First-principles data

At the AMSET (r2SCAN's bands fitted to HSE06's, with spin-orbit coupling) level, trigonal Ge₂Si₂IBr (#156) (temperature: 300, bands: hse06, carriers: electrons, doping: 19) shows a polar optical phonon (POP) fraction of intrinsic electron scattering at 300 K of 62 %, a polar optical phonon scattering rate of electrons in the pure crystal at 300 K of 10.7 per ps, an electrical conductivity σ calculated with AMSET for 10¹⁹ cm⁻³ electron doping at 300 K of 497 S/cm and a thermoelectric power from AMSET for 10¹⁹ electrons/cm³ at 300 K of -197 μV K⁻¹.
At the AMSET without the carriers' screening of phonons (r2SCAN's bands fitted to HSE06's, with spin-orbit coupling) level, HgTe5 (P3221) (temperature: 300, bands: hse06, carriers: electrons, doping: 19) shows a polar optical phonon (POP) fraction of intrinsic electron scattering at 300 K of 81 %, a polar optical phonon scattering rate of electrons in the pure crystal at 300 K of 35.9 per ps, an electrical conductivity σ calculated with AMSET for 10¹⁹ cm⁻³ electron doping at 300 K of 68 S/cm and a thermoelectric power from AMSET for 10¹⁹ electrons/cm³ at 300 K of -354 μV K⁻¹.